DFT results

V3O7 [Pmmn], N substituting for O (site 1 of 3), 1 in 28 by r²SCAN+rVV10 => ΔE_sub 3.76 eV